Calculated properties

aluminum monoxycarbide [P6_3mc] by r2SCAN+rVV10 => K_0 207 GPa
Na3PtIn3O8 [C2/m] by r2SCAN meta-GGA => K_0 90 GPa